Crystal & Symmetry & System & Functional & Result & expt. \\
\hline
trigonal Cs₂Mn₃Br₈ & P-3m1 & - & r2SCAN+U & calculated density 3.37 g/cm^3; energy above the convex hull of competing phases 123 meV/atom & - \\
hexagonal YMn₃Fe₂ & P6/mmm & - & DFT-r2SCAN & calculated density 6.12 g/cm^3; cohesive energy 3.80 eV atom⁻¹; N(EF) 0.80 per eV per atom & - \\
orthorhombic RbTiF₄ & Cmcm & - & DFT-r2SCAN & calculated density 3.42 g/cm^3; cohesive energy 5.00 eV atom⁻¹ & - \\
trigonal lithium hydroxide (LiOH) & P3₁12 & - & optB86b-vdW & calculated density 1.81 g/cm^3; energy above the convex hull of competing phases 82 meV/atom & LiOH (P4/nmm): density 1.4 g/cm³ \\
tetragonal magnesium sulfate (MgSO₄) & I4₁/amd & - & DFT-r2SCAN & calculated density 3.27 g/cm^3; cohesive energy 4.72 eV atom⁻¹ & MgSO4 (orthorhombic): density 2.908 g/cm³ (calculated from X-ray cell); MgSO4 (phase not stated): cohesive energy 2708.1 kJ/mol, or 4.6779 eV per atom (enthalpy of atomisation at 298 K) \\
MnP-type palladium monosilicide & Pnma & - & DFT-r2SCAN & calculated density 7.56 g/cm^3; energy above the convex hull of competing phases 2 meV/atom; cohesive energy 4.89 eV atom⁻¹; N(EF) 0.25 per eV per atom & density 7.69 g/cm³ \\
orthorhombic Ce₃Co₂Pd₂P₄ & Immm & - & DFT-r2SCAN & calculated density 7.55 g/cm^3; energy above the convex hull of competing phases 56 meV/atom; cohesive energy 5.08 eV atom⁻¹; N(EF) 0.78 per eV per atom & - \\
RbBiMgPdO6 & P312 & - & r2SCAN+rVV10 & calculated density 5.15 g/cm^3; energy above the convex hull of competing phases 12 meV/atom; cohesive energy 4.11 eV atom⁻¹ & - \\
cubic lanthanum dicarbide (LaC₂) & Pa-3 & - & DFT-PBE & calculated density 5.04 g/cm^3; energy above the convex hull of competing phases 218 meV/atom; cohesive energy 6.60 eV atom⁻¹; N(EF) 0.47 per eV per atom & LaC2 (tetragonal, I4/mmm): density 5.29 g/cm³ (298 K) \\
LuFe3B2 & P6/mmm & - & DFT-PBE & calculated density 9.16 g/cm^3; energy above the convex hull of competing phases 12 meV/atom; cohesive energy 5.63 eV atom⁻¹; N(EF) 0.85 per eV per atom & - \\
Li5AlSi2 & Pmmn & - & DFT-PBE & calculated density 1.50 g/cm^3; energy above the convex hull of competing phases -7 meV/atom; cohesive energy 2.83 eV atom⁻¹; N(EF) 0.10 per eV per atom & - \\
K3MoO3 & R-3 & - & DFT-r2SCAN & calculated density 3.09 g/cm^3; energy above the convex hull of competing phases 10 meV/atom; cohesive energy 4.12 eV atom⁻¹ & - \\
TbPd4In3 & Im-3m & - & DFT-PBE & calculated density 10.13 g/cm^3; energy above the convex hull of competing phases 68 meV/atom; N(EF) 0.48 per eV per atom & - \\
ZrSiTe & P4/nmm & - & DFT-r2SCAN & calculated density 5.87 g/cm^3; cohesive energy 5.11 eV atom⁻¹; N(EF) 0.23 per eV per atom & density 6.309 g/cm³ (tetragonal, X-ray density from lattice parameters) \\
ScW2B6 & R-3m & - & DFT-PBE & calculated density 9.73 g/cm^3; energy above the convex hull of competing phases 9 meV/atom; cohesive energy 6.99 eV atom⁻¹; N(EF) 0.32 per eV per atom & - \\
orthorhombic UReB₄ & Cmmm & - & DFT-r2SCAN & calculated density 12.55 g/cm^3; energy above the convex hull of competing phases -25 meV/atom; N(EF) 0.33 per eV per atom & - \\
rhombohedral RbPt₂Te₃ & R-3m & - & DFT-PBE & calculated density 7.16 g/cm^3; energy above the convex hull of competing phases -48 meV/atom; cohesive energy 3.78 eV atom⁻¹ & - \\
monoclinic NiVO(PO₄) & C2/m & - & r2SCAN+U & calculated density 4.19 g/cm^3; energy above the convex hull of competing phases 13 meV/atom & - \\
BaTe & P63/mmc & - & DFT-PBE & calculated density 4.95 g/cm^3; energy above the convex hull of competing phases 38 meV/atom; cohesive energy 3.93 eV atom⁻¹ & BaTe (Fm-3m): density 5.13 g/cm³ (298 K), cohesive energy 3.66 eV per atom (heats of formation) \\
monoclinic RbBBrF₃ & C2/m & - & r2SCAN+rVV10 & calculated density 3.21 g/cm^3; energy above the convex hull of competing phases 26 meV/atom; cohesive energy 4.59 eV atom⁻¹ & - \\
tetragonal TlCu₂VO₄ & P-42₁c & - & DFT-r2SCAN & calculated density 5.78 g/cm^3; cohesive energy 4.72 eV atom⁻¹ & - \\
Na2AuBi & Cmcm & - & DFT-r2SCAN & calculated density 7.01 g/cm^3; energy above the convex hull of competing phases -34 meV/atom; cohesive energy 2.42 eV atom⁻¹ & - \\
hexagonal Y₂RhSi₃ & P6/mmm & - & DFT-PBE & calculated density 5.26 g/cm^3; energy above the convex hull of competing phases 6 meV/atom; cohesive energy 5.57 eV atom⁻¹; N(EF) 0.37 per eV per atom & - \\
triclinic Na₃Ni₃PtO₈ & P-1 & - & r2SCAN+U & calculated density 5.80 g/cm^3; energy above the convex hull of competing phases -4 meV/atom; N(EF) 0.05 per eV per atom & - \\
orthorhombic RbMnFeF₆ & Imma & - & DFT-PBE & calculated density 3.47 g/cm^3; energy above the convex hull of competing phases -29 meV/atom; cohesive energy 4.28 eV atom⁻¹; N(EF) 0.43 per eV per atom & - \\
hexagonal Cs₂MgMnF₆ & P6₃mc & - & r2SCAN+U & calculated density 4.61 g/cm^3; energy above the convex hull of competing phases 11 meV/atom & - \\
KLaS2 & R-3m & - & r2SCAN+rVV10 & calculated density 3.51 g/cm^3; cohesive energy 5.03 eV atom⁻¹ & - \\
Ti3Fe2NiGe3 & Amm2 & - & DFT-r2SCAN & calculated density 7.01 g/cm^3; energy above the convex hull of competing phases 32 meV/atom; cohesive energy 4.97 eV atom⁻¹; N(EF) 0.51 per eV per atom & - \\
hexagonal Mg₂NbB₆ & P6/mmm & spin polarization neglected & DFT-r2SCAN & calculated density 4.03 g/cm^3; cohesive energy 5.63 eV atom⁻¹; N(EF) 0.20 per eV per atom & - \\
monoclinic Ba₃ZnMn₂O₆ & C2 & - & DFT-r2SCAN & calculated density 5.56 g/cm^3; energy above the convex hull of competing phases 57 meV/atom; cohesive energy 4.95 eV atom⁻¹ & - \\
tetragonal CaBe₂Si₂ & I4/mmm & spin polarization neglected & DFT-PBE & calculated density 2.52 g/cm^3; cohesive energy 3.93 eV atom⁻¹; N(EF) 0.21 per eV per atom & - \\
monoclinic Rb₂MgW₂O₈ & C2/m & - & DFT-r2SCAN & calculated density 4.78 g/cm^3; cohesive energy 5.68 eV atom⁻¹ & - \\